| compound | system | functional | remark | result |
|---|---|---|---|---|
| clean (110)-oriented InAs surface | reaction Zn(CH3)2(g) → ZnCH3* + CH3* (dissociative adsorption; ZnCH3 goes to the As atom and CH3 to the In atom) at two bonded surface atoms (bare In and bare As), in-plane supercell area 1.57 nm² | ωB97M-V//r²SCAN+rVV10 | r2SCAN+rVV10 missed its lab check on barriers | surface reaction barrier from the adsorbed reactant, E_act 0.50 eV; energy of the transition state above the separated reactants -0.36 eV; reverse activation energy 0.81 eV; overall reaction barrier, maximum energy rise from any state to a subsequent state 0.50 eV |
| Si(111):Cl | reaction SiH4(g) + Cl* → SiH3* + HCl(g) (exchange with a surface group; the two bonds swap partners) at a surface Si atom, A_cell = 1.15 nm² | RPBE//r²SCAN+rVV10 | not checked against measurements; a lower path may exist | E(TS) − E(adsorbed reactants) 4.80 eV; ΔETS (vs. separated reactants) 4.85 eV; transition-state energy relative to the adsorbed products 4.06 eV; effective barrier with desorption included (largest climb from any state to a later one along the reaction path) 4.85 eV |
| a-Na₂Si₂O₅ | reaction Na-O + NH3 → Na-NH2 + H-O of one molecule with one Na-O bond, for cleavage of one typical Na–O bond of length 2.24 Å, Na center bound to 5 O, departing O bound to 1 Si and 3 Na, angles at O of 86°, 116° and 120° to the bond | r²SCAN+rVV10 | barely checked against measurements; a learned potential made the glass; other bonds change too; probably about 0.2 eV too low, to judge by coupled cluster on molecules; the search is unsure in glasses with a metal; the attacked bond doesn't fully break; a higher saddle may lie on the way | activation energy Ea from the lowest-energy pre-reaction state at the bond 1.59 eV |
| bare (110) facet of InP | etch step CH3F(g) → CH3 (on 1 P) + F (on 1 In) (CH3F breaking its C-F bond), 1.47 nm² slab cell | rev-vdW-DF2//r²SCAN+rVV10 | not checked against measurements | forward activation barrier starting from the adsorbed reactant 0.63 eV; ΔETS (relative to the separated reactants) 0.27 eV; reverse activation energy 1.74 eV |
| hydrogen-passivated germanium (001) surface with 2×1 periodicity | reaction Si2H6(g) + H* → SiH3* + SiH4(g) (exchange with a surface group; the molecule's Si atom gives one of its own H atoms to the leaving group, and takes the surface's) at a surface Sn atom next to Ge, in-plane supercell area 2.56 nm² | RPBE//r²SCAN+rVV10 | not checked against measurements | surface reaction barrier from the adsorbed reactant, E_act 1.55 eV; energy of the transition state above the separated reactants 1.88 eV; barrier for the back reaction of the adsorbed products 2.07 eV; overall reaction barrier, maximum energy rise from any state to a subsequent state, including product desorption 1.88 eV |
| α-cristobalite SiO₂(101) at 4.9 NH₂/nm² | etch step (*O)2SiF2 + HF(g) + H2O(g) → (*O)SiF3 + *OH + H2O(g) (HF breaking the Si-O back bond, with H2O as the proton's relay; once the site has reacted with 1 HF), A_cell = 1.63 nm² | HSE06-D3(BJ)//r²SCAN+rVV10 with a ωB97M-V cluster correction | r2SCAN+rVV10 missed its lab check on barriers; the surface is metastable, as it has a lower form | E(TS) − E(adsorbed reactants) 1.27 eV; ΔETS vs. isolated reactants 0.07 eV; transition-state energy relative to the adsorbed products 0.86 eV |
| otherwise H-covered Ge(001) with a (2×1) reconstruction | reaction C2H5* → H* + C2H4(g) (β-hydride elimination; the group's β H atom goes to the Ge atom that bore the alkyl) at the two atoms of one dimer (Ge-C2H5 and Ge-H), in-plane supercell area 2.56 nm² | ωB97M-V//r²SCAN+rVV10 | not checked against measurements; a lower path may exist; other bonds change too | forward reaction barrier, Ea,fwd 3.73 eV; barrier for the back reaction of the adsorbed products 1.13 eV |
| β-Si3N4(0001) with 6.0 NH2 and 6.0 NH per nm² | etch step (*N)2TiF2 + HF(g) + H2O(g) → (*N)TiF3 + *NH + H2O(g) (HF breaking the Ti-N back bond, with H2O as the proton's relay; once the site has reacted with 1 HF; Ti in place of the reacting Si atom; the site also has a dative bond to *NH2), 1.50 nm² cell | HSE06-D3(BJ)//r²SCAN+rVV10 | r2SCAN+rVV10 missed its lab check on barriers | forward activation barrier starting from the adsorbed reactant 0.92 eV; ΔETS (relative to the separated reactants) -0.38 eV; barrier for the reverse step, starting from an intermediate 0.88 eV |
| hydroxylated (1̄11) surface of monoclinic HfO₂, bearing 2.3 terminal and 2.3 bridging OH groups per square nanometre | reaction O-H* + Sb(OEt)3 → O-Sb(OEt)2* + EtOH (first ligand exchange), in-plane supercell area 1.31 nm² | HSE06-D3(BJ)//r²SCAN+rVV10 | r2SCAN+rVV10 missed its lab check on barriers; crowded by its periodic images; other bonds change too; the saddle may be that of another motion | surface reaction barrier from the adsorbed reactant, E_act 0.56 eV; energy of the transition state above the separated reactants -2.06 eV; barrier for the back reaction of the adsorbed products 0.34 eV |
| bare (110) facet of RuAl | etch step CF4(g) → CF3 (on 2 Ru) + F (on 1 Al and 1 Ru) (CF4 breaking its C-F bond), 1.00 nm² slab cell | rev-vdW-DF2//r²SCAN+rVV10 | not checked against measurements; its electronic state is in doubt; r2SCAN+rVV10's magnetism here may be an artefact | forward activation barrier starting from the adsorbed reactant 1.37 eV; ΔETS (relative to the separated reactants) 1.23 eV; reverse activation energy 2.42 eV; overall activation energy, taken as the largest climb from any state to a later one 1.37 eV |
| H-terminated diamond(111), one H per top-layer C atom | etch step (*C)3CH + CH3(g) → (*C)3C• + CH4(g) (CH3• taking H), A_cell = 0.88 nm² | HSE06-D3(BJ)//r²SCAN+rVV10 | this method missed its lab check on barriers; semilocal DFT tends to lower or remove radicals' barriers | E(TS) − E(adsorbed reactants) 0.38 eV; ΔETS vs. isolated reactants 0.26 eV; transition-state energy relative to the adsorbed products 0.70 eV |
| amorphous LaAlO3 | reaction Al-O + H2O → Al-OH + H-O of one molecule with one Al-O bond, at one 1.71 Å bond picked for a low transition state, with the attacked Al bonded to 4 O, and the leaving O to 1 Al and 2 La at angles of 128° and 130° to the bond | rev-vdW-DF2 on r²SCAN+rVV10 geometries | barely checked against measurements; a learned potential made the glass; other bonds change too; probably about 0.2 eV too low, to judge by coupled cluster on molecules; the search is unsure in glasses with a metal; includes the molecule's move from another atom, where it may react more easily; the attacked bond doesn't fully break | activation energy Ea from the lowest-energy pre-reaction state at the bond 0.30 eV |
| amorphous InGaZnO₄ with 6.9 OH/nm² | reaction O-SnBr3* + H2O → O-SnBr2(OH)* + HBr (co-reactant's ligand exchange; following O-H* + SnBr4 → O-SnBr3* + HBr; the grafted Sn is bonded to three O of the surface), in-plane supercell area 1.16 nm² | r²SCAN+rVV10 | this method missed its lab check on barriers; a lower path may exist; one patch of a glass that a learned potential made; other bonds change too; the barrier may be largely the molecule's release from another site; the saddle may be that of another motion | surface reaction barrier from the adsorbed reactant, E_act 1.58 eV; energy of the transition state above the separated reactants 0.42 eV; reverse barrier relative to an intermediate state 0.64 eV; overall reaction barrier, maximum energy rise from any state to a subsequent state, including product desorption 1.97 eV |
| hydroxylated hexagonal La₂O₃(0001) with a surface OH concentration of 10.0 × 10¹⁴ cm⁻² | reaction O-H* + O-AlMeCl* → (O)2AlCl* + CH4 (later ligand exchange; following O-H* + AlMe2Cl → O-AlMeCl* + CH4; the grafted Al is bonded to one O and one OH of the surface), in-plane supercell area 1.20 nm² | ωB97M-V//r²SCAN+rVV10 | r2SCAN+rVV10 missed its lab check on barriers | forward reaction barrier, Ea,fwd 2.11 eV; barrier for the back reaction of the adsorbed products 1.04 eV |
| fluorinated (1̄11)-oriented slab of monoclinic ZrO₂ with 18.0 × 10¹⁴ fluorine atoms per cm² | ligand transfer F* + AlCl(CH3)2 → CH3* + AlFCl(CH3), which hands CH3 to a top Zr atom (originally bonded to 5 F and 3 O; already with 2 CH3 in place of as many F), 1.33 nm² slab cell | r²SCAN+rVV10 | this method missed its lab check on barriers; a higher saddle may lie on the way; a surface atom is also pulled from its site; the barrier may be largely the molecule's release from another site; the starting surface has a lower form; the surface is metastable, as it has a lower form | forward activation barrier starting from the adsorbed reactant 1.56 eV; ΔETS (relative to the separated reactants) 0.14 eV; ETS − E_products(ads) 1.14 eV; overall activation energy with desorption included, taken as the largest climb from any state to a later one 2.74 eV |
| unpassivated GaSb(110) surface | etch step *SbH + HBr(g) → Br (on 1 Ga) + *SbH-H (HBr splitting its H-Br bond; once the site has reacted with 1 HBr), A_cell = 1.58 nm² | r²SCAN+rVV10 | not checked against measurements; a barrierless path may exist | E(TS) − E(adsorbed reactants) 0.67 eV; ΔETS vs. isolated reactants -0.08 eV; reverse activation energy 0.57 eV |
| H-terminated Si₀.₅Ge₀.₅(100)-(2×1) with one H per dimer atom | etch step (*Ge)2(*SiH)Ge• + CCl4(g) → (*Ge)2(*SiH)GeCl + CCl3(g) (the dangling bond taking Cl from CCl4), A_cell = 1.22 nm² | HSE06-D3(BJ)//r²SCAN+rVV10 with a ωB97M-V cluster correction | r2SCAN+rVV10 missed its lab check on barriers; one random arrangement of the alloy; semilocal DFT tends to lower or remove radicals' barriers | E(TS) − E(adsorbed reactants) 0.21 eV; ΔETS vs. isolated reactants -0.09 eV; transition-state energy relative to the adsorbed products 1.01 eV; effective barrier (largest energy rise from an earlier to a later state along the pathway, including desorption) 0.27 eV |
| clean (110)-oriented GaAs surface | reaction H2O(g) → OH* + H* (dissociative adsorption; OH goes to the Ga atom and H to the As atom) at two top atoms that face each other across a trough (bare Ga and bare As), in-plane supercell area 1.35 nm² | r²SCAN+rVV10 | this method missed its lab check on barriers | surface reaction barrier from the adsorbed reactant, E_act 0.95 eV; energy of the transition state above the separated reactants -0.02 eV; reverse activation energy 0.21 eV |
| a-TiO₂ | reaction Ti-O + CH3OH → Ti-OCH3 + H-O of one molecule with one Ti-O bond, one bond selected for low ETS, r = 1.84 Å, CN(attacked Ti) = 6 O, CN(leaving O) = 2 Ti, θ(Ti–O–Ti) = 101° | rev-vdW-DF2 on r²SCAN+rVV10 geometries | barely checked against measurements; a learned potential made the glass; other bonds change too; probably about 0.2 eV too low, to judge by coupled cluster on molecules; the search is unsure in glasses with a metal | activation energy Ea from the lowest-energy pre-reaction state at the bond 0.30 eV |
| borophosphosilicate glass (Si₂₈B₆P₄O₇₅, B:P:Si = 3:2:14) | reaction B-O + CH3OH → B-OCH3 + H-O of one molecule with one B-O bond, B–O scission at a site chosen as representative, 1.36 Å bond, target B bound to 3 O, leaving-group O shared by 1 B and 1 Si with a bridging angle of 139° | r²SCAN on r²SCAN+rVV10 geometries | barely checked against measurements; the glass is a bond-switching model; other bonds change too; probably about 0.2 eV too low, to judge by coupled cluster on molecules; includes the molecule's move from another atom, where it may react more easily | activation energy Ea from the lowest-energy pre-reaction state at the bond 1.73 eV |
| amorphous Al2O3 with 7.2 F per nm² | ligand transfer F* + Zn(C2H5)2 → C2H5* + ZnF(C2H5), which hands C2H5 to a top Al atom (originally bonded to 2 O and 2 F), 1.11 nm² cell | r²SCAN+rVV10 | this method missed its lab check on barriers; one patch of a glass that a learned potential made; the surface is metastable, as it has a lower form | forward activation barrier starting from the adsorbed reactant 0.49 eV; ΔETS (relative to the separated reactants) -0.34 eV; ETS − E_products(ads) 0.21 eV |
| Ru(101̄0) with 4.4×10¹⁴ F/cm² on its terrace | etch step *RuF4 + *F → RuF5(g) (the Ru is an adatom, and takes F from the terrace), 0.92 nm² slab cell | rev-vdW-DF2//r²SCAN+rVV10 | not checked against measurements; its electronic state is in doubt; other bonds change too; r2SCAN+rVV10's magnetism here may be an artefact | ΔE‡ 0.97 eV; ETS − E_products(ads) 0.83 eV |
| fluorinated wurtzite ZnO(10-10), with 11.9 F per nm² | ligand transfer F* + BI3 → I* + BFI2, which hands I to a top Zn atom (originally bonded to 4 F and 1 O), 1.34 nm² cell | rev-vdW-DF2//r²SCAN+rVV10 | r2SCAN+rVV10 missed its lab check on barriers; a higher saddle may lie on the way; the surface is metastable, as it has a lower form | forward activation barrier starting from the adsorbed reactant 0.16 eV; ΔETS (relative to the separated reactants) -1.00 eV; ETS − E_products(ads) 0.25 eV |
| unpassivated GaN(101̄0) surface | etch step *GaBr + HBr(g) → *GaBr-Br + H (on 1 N), where Br is shared with Ga (HBr splitting its H-Br bond; once the site has reacted with 1 HBr), A_cell = 0.99 nm² | r²SCAN+rVV10 | not checked against measurements; a barrierless path may exist; the molecule first splits at other atoms; the saddle may be that of another motion | kinetic barrier relative to an intermediate state 0.38 eV; ΔETS vs. isolated reactants -0.64 eV |
| LaF₃(0001) | ligand transfer F* + Al(NMe2)3 → NMe2* + AlF(NMe2)2, which hands NMe2 to a top La atom (originally bonded to 9 F), 1.33 nm² slab cell | HSE06-D3(BJ)//r²SCAN+rVV10 | r2SCAN+rVV10 missed its lab check on barriers; a lower path may exist; no saddle was found; the barrier may be largely the molecule's release from another site | forward activation barrier starting from the adsorbed reactant 2.87 eV; overall activation energy with desorption included, taken as the largest climb from any state to a later one 2.87 eV |
| amorphous HfOF₂ | ligand transfer F* + Al(CH3)3 → CH3* + AlF(CH3)2, which hands CH3 to a top Hf atom (originally bonded to 6 F), 1.39 nm² slab cell | RPBE//r²SCAN+rVV10 | r2SCAN+rVV10 missed its lab check on barriers; a higher saddle may lie on the way; one site of one small amorphous model; the barrier may be largely the molecule's release from another site | forward activation barrier starting from the adsorbed reactant 0.33 eV; ΔETS (relative to the separated reactants) 0.36 eV; ETS − E_products(ads) 1.00 eV |